Within r2SCAN+D3(BJ), InGa₃N₃As (Cm, no. 8) (+3% equibiaxial strain in (010)) is found to have a density of states within about 0.2 eV of the Fermi level of 0.079 states/eV per atom, an energy relative to the unstrained cell of 21.40 meV/atom and a mean in-plane stress, positive in tension of 7.434 GPa. LuInSi₂O₇ (C2, no. 5) was studied in r²SCAN, where its static dielectric constant equals 8.5. Within LDA, K₂VBr₃F (Immm, no. 71) (same cell size and shape as K₂VCl₃F) is found to have a magnetic moment of 0.43 μB/atom. GaB (R3m, no. 160) was studied in HISS, where its calculated band gap equals 0.00 eV. Within GGA-PBEsol, MgCuF₄ (P2₁/c, no. 14) is found to have a lowest optical phonon at the zone centre (negative if imaginary) of 76.46 cm⁻¹. In the lab, ZrO2 (monoclinic, P21/c) shows a formation enthalpy of -1100.6 kJ/mol (298 K). Within HSE, ZrO2 (P42/nmc) (remark: doubtful: it includes the strain energy of another functional's geometry) is found to have a formation energy of -3.57 eV/atom. Within HSE, Ga₂AlBSb₄ (P3m1, no. 156) is found to have a density of states within about 0.2 eV of the Fermi level of 0.022 states/eV per atom, a shear modulus (Hill average) of 38.66 GPa, a Young's modulus (Hill average) of 95.75 GPa, an elastic constant C11 of 112.0 GPa, an elastic constant C12 of 34.73 GPa and an elastic constant C13 of 27.02 GPa. Within HSE, W₂Co (I4/mcm, no. 140) is found to have a formation energy of 0.31 eV/atom. Within mBJ, Mg₂Cd₂SeTe₃ (Fmm2, no. 42) is found to have an electron effective mass of 0.20 m_e. Within GGA-PBEsol, PbCrF₆ (R3̄, no. 148) is found to have a formation energy of -2.43 eV/atom. Within DSH, KNa₂Au₃P₂ (R3̄m, no. 166) ([11̄00]–[0001] shear strain: +1.5%) is found to have a calculated band gap of 1.22 eV. Within r²SCAN, ordered In₀.₂₅Ga₀.₇₅Sb (R3m, no. 160) (remark: without LO-TO splitting) is found to have a highest zone-center phonon of 218 cm-1. RhAsTe (Pca21) was studied in r²SCAN, where its hole mass (harmonic mean over directions) equals 0.286 m_e. MgZn₂As₂ (P3̄m1, no. 164) was studied in HSE, where its calculated smallest direct gap equals 1.556 eV and its hole mass (harmonic mean over directions) equals 0.203 m_e. In₂Ga₃P₃Te₃ (Pmm2, no. 25) was studied in GGA-PBEsol, where its lowest optical phonon at the zone centre (negative if imaginary) equals 24.12 cm⁻¹. Within evGW@r2SCAN, Sr4ZnS5 (I4/mmm) is found to have a calculated band gap of 3.05 eV.